DFT results

formula	space group	case	theory	result
Ca6Mg2CuAg3	I4mm	-	BEEF-vdW	formation enthalpy -0.20 eV atom⁻¹
HfZrTi2As2	I4mm	under 10 GPa	MACE-MPA-0 (machine-learned potential)	lowest zone-center optical phonon frequency (negative if imaginary) 113.7 cm-1
LiSc2AuO2Te2	P-4m2	-	LDA	formation enthalpy -2.01 eV atom⁻¹
V4B2SnGe	P-6m2	-	r²SCAN	formation enthalpy -0.34 eV atom⁻¹
Ti3MoAl2	P-3m1	-	LDA	DOS within ~0.2 eV of EF 0.469 states/eV per atom
AgBS2	I-42d	-	r2SCAN+D4	formation enthalpy -0.40 eV atom⁻¹
MgZrIrCo	F-43m	-	PBEsol	DOS within ~0.2 eV of EF 0.348 states/eV per atom; average vF 3.377 10⁵ m/s
SrY2Ag2Au	I4mm	-	PBEsol	bulk modulus B 63 GPa